{"compound": "substrate-free TiO2 film (tetragonal rutile, P42/mnm) with (110) orientation and 6 layers of cations", "system": "2×1 cell, bare, doped with 1 Be for Ti and 1 O vacancy per 38 Å² cell, dopants in the outermost cation layer", "method": "one-shot HSE06 on r²SCAN+rVV10 orbitals and geometries", "remark": "the same calculation in r2SCAN+rVV10 missed its lab check", "segregation energy from the film's middle (negative if favorable) [eV per Be]": -0.589}